DFT results

According to r2SCAN meta-GGA, tetragonal Fe-Ru-Zn compound Fe2Ru9Zn in P4/mmm, tetragonal (remark: doubtful) has a density of 11.22 g/cm3, a nearest-neighbor distance averaged over all atoms of 2.623 Å, a unit-cell edge length a of 3.773 Å, a cell length c of 11.29 Å and an average of the 12 shortest interatomic distances from the Zn site of 2.698 Å.
According to r2SCAN meta-GGA, trigonal CdZn5Se2Te4 in P3m1, trigonal has a density of 5.548 g/cm3, a nearest-neighbor distance averaged over all atoms of 2.577 Å, a unit-cell edge length a of 4.258 Å, a cell length c of 21.11 Å and an average of the 4 shortest interatomic distances from the Cd site of 2.772 Å.